Relaxed structures from a DFT study of interstitial O near the interface of SiO2 on 4H-SiC(11-20)

They can include metastable forms and reference structures, such as a clean host or a free molecule. Learned potentials proposed many of the starting structures, and made any amorphous part.

A periodic cell (C160H8O115Si212), relaxed in HSE06:
495
Lattice="10.6618 10.0772 0 -10.6618 10.0772 0 0.455 0.5969 26.1351" pbc="T T T"
C -2.559 12.19 0.547
C 8.105 12.19 0.544
C 6.413 9.518 0.627
Si -7.864 10.227 0.639
Si 2.812 10.238 0.631
C -7.834 12.148 0.588
C 2.84 12.163 0.593
Si 4.568 5.178 0.724
C -6.091 7.08 0.725
C 4.543 7.068 0.655
C -0.615 7.234 0.737
Si -4.305 7.619 0.693
Si 6.338 7.616 0.667
C -9.588 9.505 0.749
C -4.239 9.521 0.668
Si 8.118 10.284 0.727
C -0.606 17.292 0.742
Si 1.026 2.634 0.775
C 0.939 4.532 0.794
Si -0.731 5.359 0.799
C 1.091 9.527 0.778
Si -2.541 10.291 0.755
Si 1.034 12.718 0.753
Si -4.333 12.8 0.778
Si 6.335 12.804 0.787
C 0.939 14.616 0.809
C -4.328 14.669 0.837
Si 4.591 15.275 0.765
Si -0.737 15.427 0.808
C -4.311 4.594 0.855
Si 1.167 7.681 0.916
Si 1.184 17.741 0.891
Si -1.636 2.727 2.145
Si -1.639 12.807 2.146
Si 0.127 0.166 2.224
C 3.686 4.547 2.248
C -3.378 7.107 2.248
C 7.271 7.106 2.228
Si -1.609 7.775 2.242
C -6.99 9.617 2.217
C 3.681 9.615 2.204
C 9.016 9.654 2.24
Si -5.212 10.221 2.191
Si 5.454 10.222 2.174
Si 0.134 10.256 2.24
Si -6.964 12.74 2.187
Si 3.701 12.745 2.193
Si -1.611 17.845 2.235
C 0.124 2.052 2.27
C -1.624 4.621 2.283
Si -3.399 5.224 2.334
Si 1.914 5.16 2.298
Si -6.938 7.714 2.283
Si 3.721 7.711 2.25
C -1.636 9.66 2.256
C -5.2 12.11 2.267
C 0.124 12.137 2.255
C 5.464 12.11 2.271
C 3.689 14.628 2.269
C -1.635 14.696 2.29
Si 1.916 15.24 2.309
Si -3.411 15.3 2.321
C 1.985 7.031 2.388
C 1.987 17.111 2.387
C -4.302 9.615 3.747
C 6.361 9.614 3.735
C -7.867 12.135 3.745
C 2.795 12.135 3.747
C -2.526 12.165 3.73
C 8.137 12.163 3.727
Si 1.014 2.677 3.798
C -4.309 4.57 3.831
C 1.022 4.559 3.828
Si -0.743 5.213 3.815
Si 4.581 5.197 3.784
C -6.045 7.098 3.803
C -0.738 7.114 3.79
C 4.616 7.097 3.777
Si -4.278 7.731 3.781
Si 1.042 7.72 3.834
Si 6.383 7.73 3.768
C -9.635 9.608 3.769
C 1.034 9.61 3.776
Si -7.863 10.244 3.757
Si 2.806 10.243 3.752
Si -2.531 10.272 3.773
Si 8.13 10.27 3.764
Si -4.309 12.758 3.786
Si 1.015 12.757 3.792
Si 6.354 12.757 3.789
C -4.31 14.648 3.826
C 1.019 14.638 3.838
Si -0.748 15.289 3.821
Si 4.582 15.276 3.801
C -0.744 17.19 3.79
Si 1.037 17.795 3.831
Si 0.133 0.166 5.308
C 0.129 2.056 5.329
Si -1.643 2.691 5.292
C -1.64 4.578 5.337
C 3.692 4.572 5.322
Si -3.415 5.206 5.345
Si 1.919 5.201 5.341
C -3.402 7.102 5.321
C 7.258 7.102 5.316
Si -6.961 7.723 5.322
Si -1.633 7.732 5.318
Si 3.705 7.722 5.307
C -6.973 9.612 5.301
C -1.643 9.624 5.308
C 3.693 9.611 5.296
C 9.016 9.622 5.305
Si -5.198 10.243 5.292
Si 0.137 10.245 5.312
Si 5.467 10.242 5.287
C -5.197 12.136 5.319
C 0.13 12.135 5.327
C 5.464 12.134 5.319
Si -6.976 12.759 5.291
Si -1.643 12.77 5.295
Si 3.685 12.758 5.294
C 3.688 14.648 5.333
Si -3.416 15.284 5.344
Si -1.635 17.809 5.319
C 1.929 7.097 5.355
C -1.64 14.657 5.35
Si 1.915 15.279 5.353
C 1.924 17.174 5.36
C 4.591 7.099 6.842
Si -4.3 7.726 6.845
Si 6.363 7.725 6.844
C -4.309 9.615 6.834
C 6.354 9.613 6.833
Si -7.865 10.244 6.835
Si -2.533 10.249 6.839
Si 2.801 10.242 6.834
Si 8.128 10.247 6.838
C -7.867 12.138 6.831
C -2.534 12.144 6.839
C 2.795 12.136 6.835
C 8.125 12.141 6.836
Si 1.018 2.684 6.86
C -4.309 4.573 6.873
C 1.026 4.572 6.873
Si -0.748 5.208 6.86
Si 4.584 5.205 6.854
C -6.074 7.098 6.853
C -0.741 7.104 6.853
Si 1.034 7.726 6.868
C -9.641 9.614 6.852
C 1.024 9.614 6.852
Si -4.311 12.764 6.852
Si 1.019 12.762 6.862
Si 6.349 12.761 6.853
C -4.303 14.652 6.877
C 1.023 14.65 6.891
Si -0.749 15.286 6.88
Si 4.579 15.281 6.863
C -0.745 17.181 6.859
Si 1.03 17.802 6.875
C 0.124 2.062 8.4
Si -1.65 2.687 8.377
C -1.641 4.575 8.388
C 3.696 4.573 8.391
Si -3.416 5.206 8.395
Si 1.92 5.205 8.399
C -3.408 7.101 8.379
C 1.926 7.101 8.396
C 7.254 7.101 8.385
Si -6.967 7.723 8.378
Si -1.634 7.727 8.379
Si 3.7 7.723 8.371
C -6.978 9.612 8.374
C -1.645 9.617 8.374
C 3.687 9.611 8.374
C 9.015 9.615 8.379
Si -5.203 10.244 8.368
Si 0.131 10.248 8.384
Si 5.462 10.243 8.371
C -5.204 12.14 8.387
C 0.127 12.142 8.405
C 5.457 12.137 8.389
Si -6.981 12.761 8.367
Si -1.647 12.766 8.381
Si 3.68 12.76 8.373
C 3.686 14.648 8.4
C -1.637 14.654 8.425
Si -3.412 15.285 8.406
Si 1.914 15.283 8.422
C 1.919 17.178 8.411
Si -1.635 17.803 8.387
Si 0.127 20.323 8.385
Si 1.009 2.688 9.939
C -4.306 4.573 9.932
C 1.03 4.574 9.935
Si -0.743 5.206 9.911
Si 4.588 5.204 9.925
C -6.071 7.095 9.901
C -0.733 7.099 9.908
C 4.596 7.096 9.897
Si -4.296 7.724 9.905
Si 1.036 7.727 9.921
Si 6.367 7.726 9.913
C -9.652 9.618 9.927
C -4.316 9.615 9.903
C 1.016 9.62 9.924
C 6.346 9.615 9.913
Si -7.875 10.241 9.905
Si -2.539 10.244 9.901
Si 2.792 10.241 9.909
Si 8.122 10.246 9.909
C -7.881 12.133 9.891
C -2.543 12.142 9.915
C 2.785 12.133 9.902
C 8.116 12.14 9.915
Si -4.32 12.764 9.924
Si 1.014 12.764 9.946
Si 6.341 12.762 9.927
C -4.295 14.653 9.948
Si 4.58 15.279 9.93
C -0.74 17.177 9.924
Si 1.031 17.805 9.939
C 1.027 14.653 9.977
Si -0.745 15.285 9.964
Si -1.662 2.694 11.447
C -1.627 4.579 11.44
C -3.379 7.101 11.427
C 1.934 7.102 11.448
C 7.28 7.103 11.45
Si -6.959 7.712 11.425
Si -1.608 7.725 11.438
Si 3.706 7.712 11.419
C -6.988 9.601 11.439
C -1.649 9.611 11.427
C 3.677 9.603 11.448
C 9.005 9.62 11.445
Si -5.225 10.247 11.428
Si 5.441 10.25 11.443
Si -7.004 12.757 11.415
Si -1.66 12.761 11.445
Si 3.666 12.757 11.428
Si -1.613 17.809 11.448
C 0.106 2.08 11.499
C 3.694 4.561 11.454
Si -3.403 5.205 11.453
Si 1.928 5.21 11.465
Si 0.121 10.253 11.458
Si 10.779 10.259 11.463
C -5.231 12.141 11.454
C 5.44 12.142 11.467
C 0.108 12.157 11.503
C -1.628 14.65 11.54
C 3.689 14.639 11.471
Si -3.408 15.287 11.486
Si 1.926 15.291 11.514
C 1.926 17.181 11.477
C -6.013 7.036 12.891
C 4.651 7.034 12.893
Si -4.279 7.732 12.934
C -4.359 9.618 12.95
Si -2.587 10.19 12.942
C -7.939 12.112 12.89
C -2.616 12.083 12.931
C 2.73 12.114 12.909
Si 1.008 2.73 13.044
C -4.279 4.574 13.007
C 1.078 4.624 13.032
Si -0.713 5.23 12.951
Si 4.58 5.157 13.002
C -0.706 7.111 12.98
Si 1.073 7.737 12.992
Si 6.382 7.742 12.956
C 0.998 9.615 12.991
C 6.304 9.629 12.976
Si -7.9 10.236 12.965
Si 2.761 10.233 12.977
Si 8.079 10.246 12.965
C 8.081 12.135 12.976
Si -4.36 12.758 12.999
Si 1.017 12.798 13.047
Si 6.329 12.768 13.012
C -4.296 14.645 13.032
Si 4.607 15.238 13.001
C -0.712 17.187 12.993
Si 1.078 17.832 13.028
C 0.995 19.704 12.998
C 1.085 14.704 13.136
Si -0.696 15.313 13.072
Si -1.689 2.742 14.426
Si -6.79 7.702 14.386
Si 3.842 7.69 14.377
C -6.932 9.545 14.447
C -1.677 9.553 14.433
C 8.986 9.592 14.44
Si -7.103 12.665 14.407
Si -1.74 12.679 14.367
Si 3.578 12.682 14.424
C -1.627 4.619 14.456
Si -3.373 5.31 14.482
C -3.402 7.169 14.48
C 2.067 7.205 14.51
C 7.263 7.168 14.532
Si -1.642 7.695 14.499
C 3.699 9.529 14.473
Si -5.208 10.229 14.526
Si 0.036 10.193 14.487
Si 10.702 10.244 14.495
C -5.31 12.119 14.517
C 0.046 12.1 14.538
C 5.361 12.121 14.529
Si -3.469 15.388 14.544
Si -1.648 17.831 14.464
C 0.057 2.058 14.574
C 3.708 4.489 14.578
Si 1.981 5.324 14.581
Si 5.431 10.23 14.551
C -1.743 14.583 14.576
C 3.756 14.581 14.589
C 2.088 17.323 14.56
Si 2.058 15.436 14.657
H -2.178 9.914 15.338
H 8.486 9.949 15.347
H -7.77 12.156 15.619
H 2.899 12.17 15.63
O -5.891 7.301 15.718
O 4.732 7.285 15.714
O -0.81 17.183 15.727
O -4.208 5.019 15.85
O 0.953 5.064 15.806
O -0.962 6.928 15.823
O -4.449 9.5 15.781
O 0.551 9.459 15.848
O 3.038 9.474 15.778
O 6.184 9.492 15.81
O -7.543 9.555 15.771
O -5.127 12.772 15.792
O 5.523 12.76 15.815
O 0.608 19.615 15.848
Si -0.651 5.32 15.893
Si 1.771 8.393 15.95
O -2.205 12.314 15.927
O 8.459 12.423 15.947
O 0.355 12.548 15.914
O -4.317 15.13 15.911
O 0.333 2.454 15.959
Si -4.357 7.858 15.953
Si 6.251 7.855 15.982
Si -5.721 14.313 15.995
Si 5.031 14.337 15.98
O 1.169 15.239 16.025
Si 1.852 18.591 15.993
O -1.267 14.669 16.073
Si -0.194 15.943 16.512
Si -0.987 13.045 16.699
Si -0.975 2.819 16.927
O -1.067 4.437 17.193
O 1.633 7.566 17.315
O 4.254 4.384 17.427
O -3.694 7.578 17.395
O 4.397 14.591 17.412
O 1.797 17.871 17.427
O 6.81 7.554 17.47
O -0.167 16.286 18.06
O -0.977 13.213 18.245
O -0.963 2.094 18.33
Si 0.818 17.48 18.678
Si 1.597 7.636 18.931
Si -3.526 8.213 18.895
Si 6.835 8.229 18.96
O -2.155 9.085 18.956
Si -6.191 14.041 18.973
Si 4.591 14.217 18.969
O -0.023 18.806 19.007
O 5.486 9.095 19.105
O 8.116 9.178 19.124
O -4.865 9.061 19.179
O -6.671 12.525 19.215
O 4.345 12.627 19.178
O 3.133 7.927 19.31
O 0.474 8.712 19.326
O -4.615 14.151 19.289
O 6.114 14.5 19.419
O -0.629 11.069 19.612
O 1.336 6.251 19.739
O -6.855 7.312 19.749
O -7.225 9.997 19.719
Si -0.847 9.49 19.826
O 3.26 10.38 19.754
Si -1.164 12.569 19.753
O 3.532 14.98 19.84
Si -1.351 2.149 19.898
O 3.671 5.016 19.882
Si 4.103 9.04 19.924
O -3.35 7.104 20.042
Si -6.23 8.738 20.027
Si 9.485 9.259 19.984
O 1.446 16.896 19.99
O 6.954 7.147 20.144
O 7.771 12.606 20.109
Si -7.406 11.5 20.229
Si 3.331 11.913 20.204
O -2.723 12.587 20.154
O 1.884 12.589 20.164
O 1.699 1.85 20.296
O 9.652 10.773 20.46
Si -3.788 13.71 20.608
O -0.455 3.176 20.745
Si 2.419 5.55 20.745
Si 6.919 13.855 20.662
Si 2.776 16.177 20.661
O -0.386 13.512 20.766
O -3.048 14.992 21.229
Si 1.006 2.865 21.341
O -2.792 4.915 21.28
Si 1.158 13.526 21.283
O -0.994 9.242 21.408
O -1.131 18.516 21.363
O 1.742 4.289 21.463
Si -3.242 6.44 21.508
O 4.43 8.657 21.457
O 1.745 14.976 21.455
O -5.837 8.781 21.61
Si -3.627 16.45 21.565
O -6.893 11.691 21.749
O 3.813 11.93 21.74
O -4.81 13.197 21.719
O 5.923 13.405 21.832
O 2.94 6.54 21.923
O 3.376 16.668 22.122
O 5.537 6.341 22.172
O -4.641 6.536 22.3
O -2.094 7.116 22.415
Si 4.279 7.336 22.376
Si -5.978 7.437 22.498
Si -5.678 12.219 22.646
Si 5.036 12.366 22.665
O 1.163 12.669 22.696
O -2.674 17.08 22.712
O 1.01 2.225 22.84
Si -1.573 8.593 22.758
Si -1.776 18.419 22.832
O 5.888 11.059 23.028
O -4.778 10.991 23.097
O 7.913 9.567 23.196
O -2.778 9.492 23.313
O 4.284 7.834 23.908
O -0.424 8.461 23.901
O -6.058 7.885 24.046
Si -3.494 10.743 24.018
Si 7.162 10.765 23.963
O -2.565 12.077 23.972
O 8.084 12.098 23.973
O -6.187 12.995 23.962
O 4.511 13.031 24.03
O -0.6 18.345 23.957
O -0.617 3.754 24.067
Si 0.903 13.32 24.139
O -0.623 13.85 24.063
Si 0.853 3.104 24.185
O 2.2 4.012 24.376
O 2.238 14.222 24.433
O -3.055 4.566 24.468
O -3.062 14.618 24.468
Si -2.011 3.303 24.774
Si -2 13.365 24.771
Si 3.635 3.651 25.111
Si 3.653 13.791 25.142
Si -6.654 8.346 25.44
Si 3.929 8.335 25.387
Si -0.333 9.021 25.405
O 6.464 10.498 25.428
Si -0.369 19.039 25.398
O 4.322 5.069 25.543
Si -2.884 5.785 25.548
O -3.202 7.402 25.502
O 7.45 7.395 25.486
O -6.773 9.982 25.523
O 3.862 9.97 25.497
O 9.151 10.102 25.55
O -4.189 10.534 25.487
Si -2.889 15.852 25.531
O 0.967 20.006 25.537
O 0.984 9.99 25.577
O -1.508 10.12 25.574
O 0.805 12.564 25.59
O 4.361 15.19 25.578
O 0.754 2.438 25.663
O -1.274 5.64 25.706
O 2.446 7.74 25.736
H -4.661 12.984 25.744
O -1.283 15.709 25.715
O 2.51 17.818 25.727
H 6.015 12.983 25.752
H 1.92 5.525 26.058
H 1.915 15.624 26.078

A periodic cell (C160H8O115Si212, charge -1, net moment 1 μB), relaxed in HSE06:
495
Lattice="10.6618 10.0772 0 -10.6618 10.0772 0 0.455 0.5969 26.1351" pbc="T T T"
C -2.562 12.182 0.545
C 8.101 12.183 0.545
C -4.244 9.51 0.632
C 6.413 9.512 0.633
Si -7.865 10.222 0.636
Si 2.802 10.219 0.639
C -7.834 12.143 0.591
C 2.828 12.14 0.606
Si 4.571 5.174 0.728
C -6.106 7.068 0.687
C 4.546 7.064 0.663
Si -4.315 7.61 0.682
Si 6.34 7.612 0.677
Si -2.544 10.28 0.735
Si 8.115 10.279 0.735
Si 4.571 15.257 0.741
Si 1.025 2.628 0.773
C 0.936 4.524 0.791
C -4.325 4.589 0.839
Si -0.738 5.347 0.801
C -0.614 7.216 0.751
C -9.587 9.504 0.755
C 1.081 9.507 0.77
Si 1.025 12.704 0.786
Si -4.333 12.795 0.782
Si 6.33 12.797 0.787
C 0.937 14.601 0.798
C -4.325 14.664 0.835
Si -0.738 15.421 0.802
C -0.609 17.289 0.75
Si 1.17 7.664 0.91
Si 1.179 17.739 0.895
Si -1.641 2.722 2.147
Si -1.641 12.799 2.15
Si 0.126 0.164 2.229
C 3.685 4.543 2.248
C -3.386 7.101 2.238
C 7.272 7.101 2.233
Si -1.613 7.766 2.245
C -6.989 9.61 2.206
C 3.677 9.607 2.208
C -1.644 9.652 2.245
C 9.015 9.651 2.244
Si -5.213 10.217 2.172
Si 0.128 10.245 2.238
Si 5.45 10.217 2.177
Si -6.965 12.736 2.189
Si 3.698 12.736 2.199
Si -1.612 17.842 2.242
C 0.121 2.049 2.267
C -1.633 4.614 2.282
Si -3.41 5.218 2.325
Si 1.913 5.154 2.298
Si -6.941 7.706 2.265
Si 3.72 7.704 2.256
C -5.202 12.106 2.268
C 0.12 12.128 2.28
C 5.461 12.106 2.272
C 3.685 14.62 2.259
C -1.634 14.691 2.283
Si 1.913 15.233 2.303
Si -3.411 15.295 2.321
C 1.986 7.024 2.387
C 1.985 17.103 2.383
C -4.304 9.611 3.732
C 6.358 9.611 3.737
C -7.869 12.132 3.743
C -2.529 12.161 3.729
C 8.134 12.161 3.728
Si 1.012 2.675 3.798
C -4.312 4.567 3.826
C 1.018 4.556 3.826
Si -0.749 5.209 3.815
Si 4.58 5.194 3.786
C -6.047 7.094 3.787
C -0.742 7.11 3.791
C 4.616 7.094 3.78
Si -4.28 7.727 3.774
Si 1.039 7.715 3.834
Si 6.383 7.727 3.774
C -9.634 9.605 3.768
C 1.03 9.605 3.774
Si -7.862 10.24 3.753
Si 2.802 10.239 3.757
Si -2.534 10.269 3.768
Si 8.128 10.268 3.769
C 2.794 12.131 3.752
Si -4.311 12.755 3.788
Si 1.013 12.753 3.806
Si 6.352 12.754 3.792
C -4.311 14.645 3.822
C 1.018 14.635 3.832
Si -0.749 15.286 3.816
Si 4.579 15.272 3.794
C -0.744 17.188 3.791
Si 1.038 17.792 3.83
Si 0.133 0.166 5.31
C 0.127 2.056 5.327
Si -1.645 2.691 5.296
C -1.642 4.578 5.337
C 3.69 4.572 5.32
Si -3.417 5.206 5.344
Si 1.916 5.201 5.342
C -3.404 7.102 5.315
C 7.257 7.102 5.316
Si -6.96 7.722 5.314
Si -1.634 7.732 5.32
Si 3.704 7.721 5.312
C -6.972 9.611 5.292
C -1.645 9.623 5.304
C 3.691 9.61 5.298
C 9.015 9.623 5.306
Si -5.197 10.242 5.286
Si 0.135 10.244 5.314
Si 5.466 10.242 5.292
C -5.199 12.135 5.318
C 0.129 12.134 5.335
C 5.464 12.134 5.322
Si -6.977 12.759 5.292
Si -1.644 12.769 5.297
Si 3.686 12.758 5.3
C 3.689 14.648 5.327
C -1.641 14.656 5.338
Si -3.416 15.284 5.342
Si 1.916 15.279 5.35
Si -1.635 17.809 5.322
C 1.927 7.096 5.354
C 1.925 17.174 5.354
C -6.072 7.1 6.843
C 4.591 7.101 6.843
Si -4.299 7.728 6.844
Si 6.364 7.728 6.848
C -9.64 9.617 6.848
C -4.307 9.616 6.828
C 6.354 9.616 6.836
Si -7.863 10.246 6.831
Si 2.801 10.245 6.84
Si -2.532 10.251 6.84
Si 8.128 10.25 6.844
C -7.867 12.14 6.829
C -2.535 12.145 6.838
C 2.796 12.139 6.838
C 8.125 12.144 6.838
Si 1.018 2.686 6.861
C -4.308 4.575 6.871
C 1.025 4.575 6.872
Si -0.749 5.21 6.864
Si 4.583 5.207 6.855
C -0.742 7.106 6.853
Si 1.034 7.728 6.872
C 1.024 9.617 6.852
Si -4.311 12.765 6.854
Si 1.02 12.765 6.869
Si 6.349 12.763 6.859
C -4.305 14.654 6.869
C 1.026 14.653 6.883
Si -0.748 15.288 6.867
Si 4.58 15.283 6.861
C -0.744 17.184 6.857
Si 1.032 17.805 6.873
C 0.125 2.068 8.399
Si -1.65 2.692 8.383
C -1.641 4.58 8.39
C 3.693 4.578 8.387
Si -3.415 5.21 8.399
Si 1.918 5.211 8.402
C -3.406 7.105 8.376
C 1.926 7.106 8.398
C 7.255 7.107 8.383
Si -6.964 7.727 8.373
Si -1.632 7.732 8.384
Si 3.701 7.728 8.376
C -6.974 9.616 8.363
C -1.642 9.621 8.373
C 3.688 9.617 8.377
C 9.015 9.622 8.38
Si -5.199 10.249 8.368
Si 5.463 10.248 8.38
Si 0.133 10.254 8.39
Si 10.791 10.252 8.386
C -5.203 12.144 8.387
C 0.129 12.147 8.407
C 5.459 12.142 8.395
Si -6.98 12.767 8.368
Si -1.646 12.772 8.384
Si 3.682 12.765 8.379
C -1.637 14.66 8.394
C 3.691 14.653 8.396
Si -3.412 15.289 8.399
Si 1.918 15.288 8.418
C 1.923 17.184 8.401
Si -1.633 17.81 8.391
Si 1.011 2.696 9.942
C -4.303 4.58 9.935
C 1.028 4.583 9.935
Si -0.745 5.213 9.918
Si 4.588 5.212 9.923
C -6.066 7.101 9.892
C -0.732 7.107 9.912
C 4.597 7.105 9.898
Si -4.292 7.731 9.907
Si 1.038 7.737 9.928
Si 6.372 7.733 9.919
C -9.647 9.628 9.921
C -4.309 9.621 9.9
C 1.019 9.629 9.927
C 6.348 9.623 9.918
Si -7.87 10.249 9.897
Si 2.795 10.25 9.917
Si -2.534 10.253 9.907
Si 8.124 10.252 9.918
C -7.877 12.142 9.889
C -2.541 12.148 9.916
C 2.789 12.142 9.905
C 8.118 12.147 9.919
Si -4.316 12.771 9.93
Si 6.343 12.769 9.939
C -4.298 14.66 9.934
Si -0.742 15.293 9.928
Si 4.583 15.286 9.932
C -0.736 17.188 9.921
Si 1.035 17.812 9.934
Si 1.015 12.775 9.953
C 1.033 14.662 9.962
C -1.629 4.586 11.448
C 3.689 4.574 11.447
C -3.374 7.109 11.429
C 7.286 7.114 11.446
Si -6.954 7.721 11.418
Si -1.605 7.74 11.446
Si 3.711 7.723 11.427
C -6.978 9.611 11.418
C -1.643 9.624 11.432
C 9.009 9.63 11.449
Si -5.215 10.259 11.431
Si -6.996 12.77 11.417
Si 3.667 12.768 11.438
C 0.107 2.091 11.497
Si -1.662 2.698 11.457
Si -3.405 5.214 11.463
Si 1.927 5.221 11.467
C 1.935 7.115 11.453
C 3.681 9.614 11.453
Si 0.126 10.27 11.468
Si 5.446 10.259 11.457
Si 10.783 10.269 11.463
C -5.222 12.151 11.461
C 0.113 12.171 11.506
C 5.444 12.152 11.481
Si -1.658 12.778 11.456
C 3.694 14.649 11.47
C -1.623 14.665 11.455
Si -3.402 15.294 11.471
Si 1.928 15.301 11.51
C 1.933 17.193 11.46
Si -1.604 17.819 11.465
C -6.005 7.046 12.881
C 4.658 7.047 12.894
Si -4.274 7.746 12.937
C -4.342 9.632 12.949
Si -7.888 10.251 12.939
C -7.933 12.129 12.886
C 2.733 12.13 12.915
Si 1.013 2.74 13.044
C -4.283 4.582 13.016
C 1.077 4.636 13.034
Si -0.715 5.244 12.96
Si 4.585 5.169 12.994
C -0.705 7.125 12.989
Si 6.398 7.749 12.964
Si 1.075 7.757 13.001
C -9.656 9.644 12.987
C 1.001 9.634 13.002
C 6.308 9.64 12.988
Si -2.573 10.221 12.955
Si 2.766 10.249 12.987
Si 8.09 10.232 12.988
C -2.593 12.106 12.963
C 8.082 12.133 12.987
Si -4.338 12.776 13.014
Si 6.329 12.776 13.037
C -4.306 14.66 13.006
Si 4.598 15.249 13.013
Si -0.699 15.331 12.993
C -0.696 17.204 13.001
Si 1.084 17.845 13.017
Si 1.013 12.822 13.062
C 1.085 14.723 13.111
C -1.781 14.613 14.286
Si -1.687 2.75 14.429
Si -6.798 7.72 14.367
Si 3.858 7.699 14.384
C -6.912 9.567 14.399
C -1.672 9.571 14.446
Si -7.098 12.682 14.41
Si 3.568 12.703 14.438
Si -1.706 12.779 14.414
C -1.632 4.629 14.466
Si -3.384 5.319 14.497
C -3.401 7.178 14.488
C 2.077 7.22 14.515
C 7.279 7.175 14.521
Si -1.642 7.715 14.511
C 3.712 9.54 14.479
C 9.002 9.559 14.457
Si -5.195 10.242 14.525
Si 0.037 10.236 14.506
Si 10.703 10.248 14.489
C -5.308 12.134 14.533
Si -3.421 15.398 14.513
C 2.088 17.353 14.531
Si -1.6 17.769 14.547
C 0.056 2.068 14.568
C 3.713 4.507 14.572
Si 1.989 5.339 14.581
Si 5.443 10.239 14.576
C 0.059 12.138 14.57
C 5.354 12.139 14.566
C 3.734 14.604 14.6
Si 2.01 15.468 14.673
H -2.175 9.948 15.343
H 8.517 9.938 15.364
H -7.789 12.187 15.612
H 2.878 12.182 15.633
O -5.906 7.317 15.706
O 4.75 7.287 15.719
O -7.562 9.639 15.686
O 0.957 5.08 15.806
O -0.962 6.938 15.833
O -4.452 9.5 15.79
O 3.051 9.49 15.783
O 6.194 9.483 15.827
O -5.173 12.778 15.825
O -0.862 17.049 15.828
O 0.597 19.638 15.846
O -4.236 5.03 15.86
Si -0.648 5.331 15.896
Si 1.781 8.416 15.946
O 0.558 9.474 15.852
O 0.361 12.611 15.918
O 5.478 12.785 15.862
O -4.281 15.116 15.869
O 0.336 2.467 15.952
Si 6.285 7.838 15.974
Si -4.372 7.856 15.954
O 8.46 12.434 15.95
O -2.18 12.456 15.96
Si -5.7 14.347 15.982
Si 4.986 14.372 16.01
O 1.149 15.253 16.023
Si 1.866 18.637 15.959
Si -0.129 15.933 16.794
Si -0.968 2.826 16.923
Si -0.939 13.051 16.858
O -1.109 14.648 17.022
O -1.057 4.444 17.198
O 1.664 7.602 17.323
O 4.3 4.515 17.42
O -3.732 7.521 17.405
O 6.882 7.498 17.441
O 1.946 17.958 17.351
O 4.352 14.671 17.451
O 0.245 16.532 18.203
O -0.958 2.095 18.323
O -0.872 12.393 18.301
Si 1.649 7.755 18.93
Si -3.613 8.119 18.924
Si 7.069 8.136 18.932
Si 1.415 17.581 18.915
O 8.476 8.916 19
O -2.213 8.959 19.004
Si -6.178 14.235 18.979
Si 4.473 14.332 19.024
O -5.022 8.875 19.142
O 5.735 9.04 19.137
O 3.216 7.984 19.27
O 0.504 8.851 19.264
O -6.605 12.717 19.253
O 4.069 12.796 19.255
O 0.498 18.913 19.308
O -4.629 14.398 19.377
O 6.024 14.476 19.446
O 3.089 17.852 19.37
O -7.147 10.267 19.638
O 3.56 10.382 19.663
O 1.317 6.431 19.809
Si -1.306 12.295 19.845
Si -1.373 2.109 19.883
O 3.594 5.147 19.867
Si -6.494 8.819 19.86
Si 4.306 8.998 19.876
Si -0.912 9.256 19.942
O 3.531 15.241 19.927
Si -0.901 19.264 19.98
O -3.436 7.065 20.131
O -2.87 12.6 20.052
O 7.738 12.576 20.059
O 7.099 7.093 20.158
Si -7.386 11.707 20.226
O 1.718 2.044 20.253
O -0.949 10.81 20.303
Si 3.289 11.822 20.252
O 1.718 12.15 20.28
O 1.283 16.632 20.312
O 9.635 10.733 20.427
Si -3.808 13.771 20.621
Si 6.864 13.793 20.645
O -0.529 3.168 20.755
Si 2.377 5.664 20.779
O -0.499 13.298 20.811
Si 2.413 15.76 20.991
Si 0.957 2.969 21.327
O -2.889 4.858 21.317
O -2.975 14.953 21.318
O -0.951 8.538 21.381
O -6.166 8.574 21.44
O 4.54 8.634 21.432
Si 0.979 13.054 21.396
O -1.036 18.508 21.397
O 1.628 4.426 21.474
Si -3.421 6.353 21.579
O 1.726 14.443 21.639
Si -3.542 16.43 21.591
O -4.821 13.241 21.739
O -6.925 11.786 21.774
O 3.747 11.869 21.797
O 5.868 13.3 21.795
O 2.978 6.587 21.972
O 5.603 6.338 22.174
O -4.9 6.391 22.218
O 3.158 16.493 22.232
Si 4.354 7.342 22.381
Si -6.2 7.326 22.45
O -2.441 6.989 22.697
Si -5.666 12.238 22.652
Si 5.012 12.288 22.683
O -2.614 17.077 22.747
O 1.008 2.28 22.806
Si -1.647 8.383 22.815
O 0.986 12.294 22.847
Si -1.72 18.421 22.832
O -4.772 10.969 23.033
O 5.882 10.993 23.036
O -2.685 9.555 23.184
O 7.954 9.561 23.195
O 4.343 7.855 23.911
O -6.169 7.896 23.964
O -0.498 8.311 23.963
Si -3.478 10.724 23.959
Si 7.174 10.736 23.963
O -2.592 12.083 23.967
O 8.069 12.089 23.971
O -6.147 12.968 24.007
O 4.535 12.984 24.05
O -0.565 18.342 23.979
O -0.622 3.751 24.077
O -0.618 13.819 24.088
Si 0.858 3.115 24.177
Si 0.853 13.163 24.201
O 2.219 4.006 24.369
O 2.211 14.053 24.399
O -3.065 4.548 24.469
O -3.064 14.619 24.468
Si -2.017 3.289 24.775
Si -2.018 13.36 24.775
Si 3.645 3.644 25.12
Si 3.64 13.728 25.146
Si -6.681 8.343 25.405
Si 3.944 8.331 25.388
Si -0.351 8.978 25.418
O -4.18 10.466 25.423
O 6.47 10.477 25.428
Si -0.367 19.041 25.413
O 4.327 5.066 25.546
Si -2.889 5.779 25.533
O -3.209 7.398 25.492
O 7.449 7.396 25.493
O -6.785 9.979 25.509
O 3.862 9.967 25.502
Si -2.888 15.854 25.529
O 0.965 20.011 25.547
O 0.974 9.947 25.563
O -1.508 10.102 25.555
O 9.15 10.101 25.557
O 4.314 15.154 25.566
O 0.765 2.437 25.651
O -1.281 5.636 25.705
O 2.461 7.728 25.731
O 0.748 12.504 25.682
H -4.651 12.96 25.75
O -1.281 15.711 25.706
O 2.489 17.814 25.721
H 6.011 12.963 25.756
H 1.915 5.519 26.055
H 1.916 15.593 26.061
